Zn3In2Se6 (R3, rhombohedral), +2.25% uniaxial strain along [11-20] by HSE12 → theoretical smallest direct gap 2.184 eV